First-principles data

PBEsol run on cubic BaCd₃F₈ in Pm-3m, #221 (remark: doubtful: the cell and its end members may not have kept one structure) finished: formation energy referenced to the Fm-3m phases of CdF₂ and BaF₂ = 57.24 meV atom⁻¹